{"formula": "reaction [AlF5(H2O)]²⁻ + F⁻ ⇌ [AlF6]³⁻ + H2O in aqueous solution", "xc": "PBE0-D3(BJ)/SMD//B3LYP-D4 with no outer waters", "remark": "the same calculation in ωB97M-V/SMD missed its lab check; the method's mean absolute error on like measurements is 8.8 log units", "log10 K_assoc at T = 25 °C": 5.0}
{"formula": "baddeleyite-type HfO2", "case": "S(O), charge -1, spin 1/2, on the O site with 3 Hf at a mean 2.08 Å, about C1 symmetry, nucleus: O with 3 Hf at 2.02 to 2.15 Å, 2.15 Å from the atom with the most spin", "xc": "HSE06 hybrid DFT", "¹⁷O isotropic hyperfine coupling constant [MHz]": -2.37, "¹⁷O anisotropic hfi parameter (A∥ − a)/2 [MHz]": -2.41, "¹⁷O NQCC [MHz]": 1.66, "asymmetry parameter η": 0.68, "Voronoi atomic spin population ρ [electrons]": 0.053, "p contribution to the site's PAW-sphere spin magnetisation [electrons]": 0.003}
{"formula": "the reaction cyclo[C(CH2CH3)(SiCl3)CHCHCHCH]* → cyclo[C(CH2CH3)(SiCl2)CHCHCHCH]* + Cl* on Si-terminated IrSi(011) (axes b < a < c)", "xc": "harmonic transition-state theory on rev-vdW-DF2", "remark": "this method missed its lab check on barriers", "200 °C forward rate constant, log10(k/s⁻¹)": -8.1, "300 °C forward rate constant, log10(k/s⁻¹)": -4.4, "400 °C forward rate constant, log10(k/s⁻¹)": -1.8, "log10 of the reverse rate coefficient in s⁻¹ per surface site at 300 °C, for unit coverages of the reacting species": -19.8, "log10 of the reactive sticking coefficient at 300 °C": -8.3}
{"formula": "Ag", "sg": "Fm-3m, #225", "case": "(111) cleavage, bulk interplanar distance at the cut d = 2.37 Å", "xc": "PBEsol on rescaled r2SCAN geometries", "remark": "not checked against measurements", "work of cleavage into two relaxed (1×1) surfaces [J/m²]": 2.03, "sum of the unrelaxed surface energies of the two cleavage faces (γ_1 + γ_2) [J/m²]": 2.03, "peak cohesive stress in unrelaxed cleavage, approximated by the stress at r2SCAN's peak-stress opening [GPa]": 14.2}
{"formula": "β-Ga2O3 (C2/m) with Sn on 4.17% of the Ga sites (1.6×10²¹ cm⁻³)", "case": "periodic array of neutral dopants, site beside 6 O, at the undoped r2SCAN lattice, site symmetry m, no spin-orbit coupling", "xc": "TASK on r2SCAN geometries", "remark": "not checked against measurements", "E_F relative to the CB edge (undoped host, equal number of excess electrons, jellium countercharge) [eV]": 1.288}
{"formula": "Cu self-diffusion along the coincidence interface of Cu(111) with N-terminated wurtzite AlN(000-1)", "case": "13:9 surface unit cells, twist angle 13.9°, in-plane strain in AlN of -2.2% and -2.2%", "xc": "r2SCAN meta-GGA", "remark": "this method missed its lab check; an idealized interface", "E_a along [-101], with any defect formation energy included [eV]": 0.53, "E_a along [1-21], with any defect formation energy included [eV]": 0.53, "minimum activation energy over directions, referenced to bulk diffusion [eV]": -1.43}
{"formula": "PH + O channel of gas-phase P(O)H dissociation", "xc": "r2SCAN-D4//ωB97X-D3(BJ)", "remark": "not checked against measurements", "dissociation energy at 0 K [eV]": 5.67}
{"formula": "PH3* on hexagonal La2O3(0001) hydroxylated to 10.0 OH per nm²", "case": "coverage 0.83 × 10¹⁴ cm⁻², molecular state", "xc": "HSE06-D3//r2SCAN+rVV10", "remark": "not checked against measurements; one of several forms of this termination; the surface is metastable, as it has a lower form; a bond of the surface opens", "electronic adsorption energy ΔE_ads, exothermic negative [eV]": -0.50}
{"formula": "gaseous SiF4(NHMe2)", "case": "name: (dimethylamine)tetrafluorosilicon", "xc": "B2GP-PLYP-D3(BJ)//ωB97X-D3(BJ)", "remark": "not checked against measurements", "VIE [eV]": 11.77, "adiabatic ionisation potential (AIP) for forming the cation as weakly bound fragments [eV]": 8.45}
{"formula": "hydroxylated α-Al2O3(0001), with 15.3 bridging OH per nm²", "case": "Al atom (in C3H8AlO2; bonded to 2 O, and to 3 O of the surface) of the adsorbed product of the step O-AlMe(OiPr)* + H2O → O-Al(OH)(OiPr)* + CH4 (earlier: AlMe2(OiPr) monomer binds at O-H and loses Me as CH4), coverage 0.73 per nm²", "xc": "r2SCAN ΔSCF on r2SCAN+rVV10 geometries", "remark": "its lab check passed, but had no case like this; its calibration, in a metal, may not carry over; the product may have lower forms", "E_B(Al 2p3/2) (adsorbate-free surface E_vac = 0, calibrated to one experimental line) [eV]": 77.74}
{"formula": "reaction MoCp2Cl2* + B* → MoCp2Cl* + BCl* on Mo(110)", "xc": "optB88-vdW//rev-vdW-DF2", "remark": "the same calculation in rev-vdW-DF2 missed its lab check; the barrier may be far too high, as the path may not begin at the reactant's lowest pose", "E_a relative to separately adsorbed reactants [eV]": 1.58}
{"formula": "diamond cubic Si", "sg": "Fd-3m", "case": "interstitial vanadium (V, which isn't a vacancy), net spin 4 μB at charge +1 and 5 μB at charge 0", "xc": "r2SCAN + one-dimensional multiphonon theory with HSE06 coupling", "remark": "the spin is unsure; this level is far from its measurements; other routes probably dominate; such values missed their lab check badly, and real capture can be far faster", "electron capture cross section by direct multiphonon emission at room temperature for the defect in charge state +1 [cm²]": 1.3e-17}
{"formula": "LuNi2B2C", "sg": "I4/mmm", "case": "r2SCAN structure", "xc": "HSE06 hybrid DFT", "⟨v_F⟩ [×10⁵ m/s]": 5.45}
{"formula": "zinc-blende AlAs", "sg": "F-43m", "case": "interstitial Fe, neutral, 2 unpaired electrons", "xc": "HSE06 hybrid DFT", "onsite force constant Φ_ii of the iron atom along any direction [eV/Å²]": 3.9}
{"formula": "a-InGaZnO4 (low density, 4.75 g/cc)", "case": "O atom (bonded to 1 In, 1 Ga and 2 Zn at 1.83 to 2.42 Å), sample 7, generated by quenching, no defect introduced", "xc": "r2SCAN with semicore states", "remark": "such values missed their lab check; a learned potential made the glass", "oxygen-17 quadrupolar coupling C_Q [MHz]": -3.25}
{"formula": "amorphous phase of In-Ga-Zn-O with 4:2:3 cation stoichiometry", "case": "Ga atom (bonded to 4 O; 3.61 Å from the defect) at an O vacancy holding two H (charge 0; as two H on metals; the missing O was bonded to 4 In; nearest metals In at 2.1 Å, In at 2.2 Å, In at 2.6 Å, In at 2.6 Å and In at 3.3 Å)", "xc": "HSE06 on r2SCAN geometries", "remark": "such values missed their lab check; a learned potential made the glass", "⁷¹Ga quadrupole coupling constant (C_Q) [MHz]": -22.7}
{"formula": "first transition state in the aqueous cleavage of the Si-F bond of Si(SiH3)3-F (a cluster model of silicon after a halogen's etch) by H3PO4", "case": "3 further explicit waters, etchant at 1 mol/L, associative path; at this point: Si-O forms and H transfer", "xc": "ωB97M-V/SMD//B3LYP-D4", "Si-F WBO (bond to leaving group)": 0.50, "q_IAO(central Si) [e]": 0.51, "intrinsic atomic orbital (IAO) charge of the departing fluorine [e]": -0.61, "Wiberg index for the partially formed Si-O bond": 0.13}
{"formula": "gaseous InBrI⁺", "case": "singlet, cation of: bromoiodoindium", "xc": "ωB97X-D3(BJ)", "In partial atomic charge (Hirshfeld) [e]": 0.81, "Br partial atomic charge (Hirshfeld) [e]": 0.03, "I partial atomic charge (Hirshfeld) [e]": 0.16}
{"formula": "wurtzite AlN", "sg": "P63mc, #186", "case": "Fe(Al), charge state -1, 4 unpaired electrons, free-carrier scattering neglected, defect concentration 1 × 10²⁰ cm⁻³, directionally averaged", "xc": "HSE06 (partly with r2SCAN force constants) + T-matrix and Boltzmann transport", "remark": "the same calculation in r2SCAN missed its lab check on dopants that give free carriers; the defect's scattering is probably a little low; leaves out scattering by the defect's spin or reorientation", "reduction in lattice thermal conductivity at room temperature [%]": 58, "defect-induced thermal resistivity at room temperature [m K/kW]": 4.1}
{"formula": "gas-phase reaction Ni(dmamp)2 + HF → NiF(dmamp) + Hdmamp", "case": "dmamp: 1-dimethylamino-2-methyl-2-propoxo", "xc": "ωB97M(2)//PBE0-D3(BJ)", "remark": "not checked against measurements; far from the other functionals; a ground state's spin is unsure", "reaction enthalpy at 298 K [kJ/mol]": 114.4}
{"formula": "amorphous phase of In-Ga-Zn-O with 2:1:1 cation stoichiometry", "case": "In atom (bonded to 6 O; 3.98 Å from the defect) at an O vacancy holding one H (charge -1; as H on metal; the missing O was bonded to 2 Ga and 1 Zn; nearest metals Ga at 1.7 Å, Ga at 1.9 Å, Zn at 2.4 Å, Ga at 2.6 Å and Ga at 3.7 Å)", "xc": "r2SCAN meta-GGA", "remark": "not checked against measurements; a learned potential made the glass; the structure isn't a minimum in HSE06; metals trap two of the electrons, and in HSE06 such forms are almost never as stable as charge +1; without the cell's charged background, about 0.2 eV higher per unit of positive charge; with the core hole its sign may differ", "initial-state In 1s binding energy relative to the average for indium in the defect-free film [eV]": -0.19, "initial-state ΔBE(In 1s) vs. the same atom without the defect [eV]": 0.09}
{"formula": "gaseous MoCl5(SH)", "case": "name: pentachloro(sulfanyl)molybdenum", "xc": "ωB97M-V//ωB97X-D3(BJ)", "S 3p contribution to the orbital from which the electron is removed in vertical ionisation [%]": 64, "Cl 3p contribution to the orbital from which the electron is removed in vertical ionisation [%]": 28, "Mo 4d contribution to the orbital from which the electron is removed in vertical ionisation [%]": 7, "rms radius of the hole orbital for vertical ionization [Å]": 2.0}
{"formula": "vacant O site near the interface of orthorhombic-phase Hf0.5Zr0.5O2(100) on amorphous SiO2", "case": "0.7 Å into the orthorhombic Hf0.5Zr0.5O2 from interface 1, at a site bonded to 1 Hf + 1 Zr, Fermi level at the VBM of orthorhombic Hf0.5Zr0.5O2, against O2 molecules", "xc": "HISS", "remark": "one site in one model; not checked against measurements", "formation energy for a defect charge of +2 [eV]": -3.83, "formation energy for a defect charge of +1 [eV]": 1.22, "formation energy for a defect charge of 0 [eV]": 6.80}
{"formula": "bare Ru(0001) versus amorphous HfO2 with 6.7 OH per nm²", "case": "initial uptake of tetrakis(dimethylamido)hafnium after the inhibitor thiophene (100 Pa; a layer with a one-molecule gap in each cell wherever it stays), precursor at 10 Pa", "xc": "transition-state theory on rev-vdW-DF2//r2SCAN+rVV10 (no better than guessing on published processes)", "remark": "this method missed its lab check on sticking probabilities; first steps on ideal surfaces, not a film's selectivity; one patch of a glass that a learned potential made; this approach missed its lab check on selectivity; uptake on Ru(0001) may be too high", "log10 of the relative uptake rate on Ru(0001) versus HfO2 at 150 °C": -0.4, "log10 of the relative uptake rate on Ru(0001) versus HfO2 at 250 °C": -2.2, "log10 of the relative uptake rate on Ru(0001) versus HfO2 at 350 °C": -3.4}
{"formula": "O adsorbed on clean Al(111), coverage 21.8 nm⁻²", "case": "reaction O(g) → O(surface), 0.83 nm² surface cell", "xc": "r2SCAN+rVV10", "remark": "this method missed its lab check; a rebuilt layer, which a real surface needn't reach", "mean differential reaction energy over the range from zero to this coverage [eV]": -7.99}
{"formula": "Bi/Li-substituted SrTiO3 in the perovskite structure (1 Sr-site Bi and 1 Sr-site Li per 8 f.u.)", "case": "most stable configuration found, cell and ions fully relaxed, P4mm symmetry", "xc": "r2SCAN+rVV10", "remark": "not checked against measurements", "normalised weight w_O at the valence band edge": 0.99, "relative contribution of Ti orbitals to the CB edge": 0.96}
{"formula": "gaseous AgI⁺", "case": "doublet, cation of: silver monoiodide", "xc": "ωB97X-D3(BJ)", "Ag partial atomic charge (Hirshfeld) [e]": 0.64, "I partial atomic charge (Hirshfeld) [e]": 0.36, "Ag Hirshfeld spin population": 0.04, "I Hirshfeld spin population": 0.96}
{"formula": "Cl on S's site in free-standing monolayer 1T-SnS2", "xc": "r2SCAN+rVV10", "remark": "a shallow level, mostly set by the cell's size; depends on the cell's size; such values missed their lab check", "E(1+/0) - E_VBM [eV]": 1.56, "donor ionization energy (1+/0) [eV]": 0.40, "absolute (+1/0) transition level (vacuum level = 0) [eV]": -5.56}
{"formula": "system of two uncharged Cs atoms in free space", "case": "lowest-energy state found, with respect to the isolated atoms", "xc": "scalar-relativistic PBE0", "remark": "not checked against measurements", "interatomic potential energy U(r) at r = 2.4 Å [eV]": 4.978, "interatomic potential energy U(r) at r = 2.6 Å [eV]": 2.799, "interatomic potential energy U(r) at r = 2.8 Å [eV]": 1.596, "interatomic potential energy U(r) at r = 3 Å [eV]": 0.914, "interatomic potential energy U(r) at r = 3.25 Å [eV]": 0.419, "interatomic potential energy U(r) at r = 3.5 Å [eV]": 0.107}
{"formula": "amorphous phase of In-Ga-Zn-O with 1:1:4 cation stoichiometry", "case": "O atom (neighbours Zn at 1.94 Å (which has 4 O), Zn at 1.95 Å (4 O), Zn at 2.01 Å (4 O), Zn at 2.02 Å (3 O); 2.6 Å from the defect) at an O vacancy (charge 0; the missing O was bonded to 1 In and 3 Zn; nearest metals Zn at 1.5 Å, Zn at 1.7 Å, In at 1.9 Å, Zn at 2.5 Å and Zn at 3.6 Å), 1 eV broadening, energies calibrated against the measured ZnO peak", "xc": "r2SCAN with a full core hole", "remark": "such values missed their lab check; a learned potential made the glass", "O K-edge onset energy (σ = 0.25 Mb) [eV]": 532.40, "centroid energy of the O K-edge absorption spectrum between 528 and 548 eV [eV]": 538.52, "photon energy at the only peak of the oxygen K-edge X-ray absorption spectrum [eV]": 536.1}
{"formula": "β-Si3N4", "case": "Al(Si)–O(i), charge +1, spin 1, about C1 symmetry, nucleus: N with 3 Si at 1.74 to 1.76 Å, 2.8 Å from the atom with the most spin", "xc": "HSE06 hybrid DFT", "p contribution to the site's PAW-sphere spin magnetisation [electrons]": 0.104}
{"formula": "ZrN", "sg": "Fm-3m, #225", "case": "Na diffusion via vacancies, on the Zr sublattice, in a pair with one Zr vacancy", "xc": "PBEsol on r2SCAN geometries", "remark": "not checked against measurements", "impurity–vacancy binding energy (positive if attractive) [eV]": 0.01}